{"compound": "yttrium nickel borocarbide (YNi2B2C)", "space_group": "I4/mmm, no. 139", "method": "r2SCAN meta-GGA", "electronic DOS in a window of about ±0.2 eV centered on the Fermi energy [states/eV per atom]": 0.483}
{"compound": "AgRuTaO6", "space_group": "P312, no. 149", "method": "GGA-PBEsol", "electronic DOS in a window of about ±0.2 eV centered on the Fermi energy [states/eV per atom]": 0.456, "spin polarisation of the electronic states near the Fermi level [%]": 17.20, "largest on-site spin moment [Bohr magnetons]": 1.173}
{"compound": "AuYOS", "space_group": "Cmme, no. 67", "method": "OFR2", "conduction-band effective mass [m_0]": 1.73}
{"compound": "NiPt2Ti3", "space_group": "P21/m, no. 11", "method": "r2SCAN meta-GGA", "remark": "doubtful: it relaxed to a cell whose proportions differ from the given one's by over 8%", "frequency of the lowest Γ-point optical mode (negative values denote imaginary frequencies) [1/cm]": 61.74}
{"compound": "ordered In0.875Ga0.125Se0.5S0.5", "space_group": "P3m1, no. 156", "system": "at a pressure of 2 GPa", "method": "rev-vdW-DF2", "directionally averaged hole effective mass (harmonic mean) [m_0]": 0.166}
{"compound": "Co3NbSi4", "space_group": "R3, no. 146", "method": "r2SCAN meta-GGA", "electronic DOS in a window of about ±0.2 eV centered on the Fermi energy [states/eV per atom]": 0.804}
{"compound": "Au2SiSe3", "space_group": "Cmc21, no. 36", "method": "SCAN", "conduction-band effective mass [m_0]": 0.42}
{"compound": "LaSiO", "space_group": "R-3m, no. 166", "method": "GGA-PBEsol", "average volume per atom [Å³ per atom]": 19.6}
{"compound": "scandium phosphide (ScP)", "space_group": "P-6m2, no. 187", "system": "ε_[11-20] = +3%, uniaxial", "method": "mTASK", "electronic DOS in a window of about ±0.2 eV centered on the Fermi energy [states/eV per atom]": 0.057}
{"compound": "Fe2RhOsLa4Si8", "space_group": "Cm, no. 8", "system": "(001) biaxial strain, ε = +1.5%", "method": "optPBE-vdW", "electronic DOS in a window of about ±0.4 eV centered on the Fermi energy [states/eV per atom]": 0.553, "energy difference ΔE with respect to the unstrained lattice [meV atom⁻¹]": 5.676, "average in-plane normal stress (+ tensile, − compressive) [GPa]": 3.154}
{"compound": "calcite-type ytterbium borate", "method": "TASK", "remark": "4f levels left out", "median energy of optical excitations [eV]": 13.63}
{"compound": "Sn3Bi2As6", "space_group": "R3m, no. 160", "method": "MACE-MPA-0 (machine-learned potential)", "average volume per atom [Å³ per atom]": 25.9}